Calculated properties

CHf4N2 in Cmme, neutral vacant Hf site (next to 4 N), 28-atom cell, from the pure elements; r2SCAN (remark: doubtful: it includes the strain energy of another functional's geometry); formation energy: 2.31 eV
ordered Ge0.5Si0.5C in P3m1, neutral vacant C site (next to 4 Ge), 32-atom cell, from the pure elements; PBEsol; formation energy: 1.81 eV
zinc-blende aluminium phosphide, neutral vacant Al site, 54-atom cell, P-rich; revPBE (remark: doubtful: it includes the strain energy of another functional's geometry); formation energy: 3.62 eV
ordered SnS1.5Se0.5 in P-1, neutral interstitial S, 24-atom cell, from the pure elements; PET-OMat-S+D3(BJ) (machine-learned potential); formation energy: 1.25 eV
ordered Si0.5Ge0.375Sn0.125 in P3m1, neutral vacant Si site (next to 1 Si and 3 Sn), 32-atom cell, from the pure elements; PET-OMat-S (machine-learned potential); formation energy: 1.28 eV
lithium gold sulfide LiAuS in Fddd, neutral vacant Li site, 24-atom cell, from the pure elements; PET-OMat-S (machine-learned potential); formation energy: 2.34 eV
tin silicide Sn5Si7 in P3m1, neutral vacant Si site (site 2 of 7), 36-atom cell, Sn-rich; PBE; formation energy: 1.71 eV
Ba2BrCuO2 in R-3m, neutral vacant O site, 24-atom cell, from the pure elements; SevenNet-0 (machine-learned potential); formation energy: 4.93 eV
6R-tantalum(IV) sulfide in R3m, neutral vacant S site (site 3 of 4), 24-atom cell, S-rich; rVV10; formation energy: 3.27 eV
potassium sodium chloride K2NaCl3 in P-3m1, neutral vacant Cl site (next to 3 K and 3 Na), under -1.2% of biaxial strain in the (0001) plane ({111} on the underlying cubic axes), 24-atom cell, from the pure elements; PBE+D3(BJ) (remark: doubtful: it includes the strain energy of another functional's geometry); formation energy: 4.78 eV
magnesium tin oxide MgSn2O4 in Imma, neutral Sn-on-Mg antisite, 28-atom cell, from the pure elements; PBEsol (remark: doubtful: it includes the strain energy of another functional's geometry); formation energy: 3.78 eV
COTi2 in R-3m, neutral N interstitial, 28-atom cell, from the pure elements; PET-OMAD-S (machine-learned potential); formation energy: 2.01 eV
HfSSe in Cm, neutral Hf vacancy (next to 3 S and 3 Se), 27-atom cell, from the pure elements; PBE+D3(BJ); formation energy: 6.38 eV
CO4Si in P2, neutral vacant O site (site 2 of 6), 36-atom cell, from the pure elements; PBE (remark: doubtful: it includes the strain energy of another functional's geometry); formation energy: 3.96 eV
copper indium selenide CuIn5Se8 in F-43m, neutral Cu-on-In antisite (4-fold site), 28-atom cell, from the pure elements; r2SCAN; formation energy: 2.06 eV
CdSSeZn in R3m, neutral vacant Cd site, 28-atom cell, from the pure elements; PBE (remark: doubtful: it includes the strain energy of another functional's geometry); formation energy: 3.22 eV
Cu3Au-type InNi3, neutral vacant Ni site, 32-atom cell, Ni-rich; PBE; formation energy: 0.86 eV
tantalum metal in Im-3m, neutral interstitial Ta, 32-atom cell, from the pure elements; PBE (remark: doubtful: it includes the strain energy of another functional's geometry); formation energy: 7.03 eV
ordered Hf0.5Zr0.5O2 in C2/m, neutral vacant Hf site, 36-atom cell, from the pure elements; LAK (remark: doubtful: it includes the strain energy of another functional's geometry); formation energy: 19.39 eV
intermetallic BaFe2Al9 in P6/mmm, neutral interstitial Al, 24-atom cell, from the pure elements; r2SCAN; formation energy: 1.40 eV
β-InSe in P63/mmc, neutral In vacancy, 32-atom cell, Se-rich; MACE-MPA-0+D3(BJ) (machine-learned potential); formation energy: 1.17 eV
gold gallium telluride AuGaTe2 in P3m1, neutral interstitial Ga, 36-atom cell, from the pure elements; PBE (remark: doubtful: it includes the strain energy of another functional's geometry); formation energy: 0.52 eV
AlAs2Ga2P in P3m1, neutral Al-on-As antisite (next to 3 Al and 1 Ga), 24-atom cell, from the pure elements; PET-MAD-S 1.6+D3(BJ) (machine-learned potential); formation energy: 3.92 eV
BrCl2Na3 in I4/mmm, neutral vacant Na site (next to 4 Br and 2 Cl), 30-atom cell, from the pure elements; PBEsol+D3 (remark: doubtful: it includes the strain energy of another functional's geometry); formation energy: 4.85 eV
Bi3SbTe6, neutral vacant Te site (site 1 of 6) in a sheet, 20-atom cell, from the pure elements; PET-OMat-S (machine-learned potential); formation energy: 1.38 eV
Ge2SbScTe5 in P3m1, neutral Ge-on-Sb antisite, 36-atom cell, from the pure elements; LDA (remark: doubtful: it includes the strain energy of another functional's geometry); formation energy: 0.20 eV
ZnCdTi2O6 in R3, neutral O vacancy (3-fold site), 40-atom cell, from the pure elements; r²SCAN+D3(BJ)-ATM (remark: doubtful: it includes the strain energy of another functional's geometry); formation energy: 5.24 eV
ZrTa4C5 in I4/m, neutral Ta vacancy, 30-atom cell, from the pure elements; PBEsol; formation energy: 5.06 eV
AsIn4P2Sb in R3m, neutral Sb-on-In antisite (next to 1 P and 3 Sb), 32-atom cell, from the pure elements; PET-OMat-S (machine-learned potential); formation energy: 1.01 eV
ordered Ni2Ge0.25Si0.75 in Pm, neutral vacant Si site (site 3 of 3), 24-atom cell, from the pure elements; PBEsol; formation energy: 2.49 eV
ordered Sn0.375Ge0.625 in P3m1, neutral vacant Sn site (next to 4 Sn), 32-atom cell, Sn-rich; PET-MAD-S 1.6 (machine-learned potential); formation energy: 0.73 eV
Li3Al2GaO6 in C2/m, neutral Ga-on-Al antisite, 48-atom cell, from the pure elements; MACE-MPA-0 (machine-learned potential); formation energy: 3.04 eV